When MgWRh₂ (110) (space group P4/mmm, #123) (film thickness 6.1 Å) is calculated with HISS, the electron work function is 4.46 eV.

When TiNb₂Ru₃ (112̄0) (space group P3̄m1, #164) (film thickness 4.4 Å) is calculated with HSE, the electron work function is 4.41 eV.

We ran DFT-LDA on Mn₅Rh (101̄0) (space group P6̄2m, #189) (film thickness 3.8 Å) (remark: doubtful: the cells may differ in a second way, such as a distortion that only some of them made, so their differences needn't come from the stated change) and found that its electron work function is 3.97 eV.

When the (110) surface of Sc2Pd2Ge3 (space group Cmcm) (7.8 Å film) is calculated with HSEsol, the electron work function is 3.58 eV.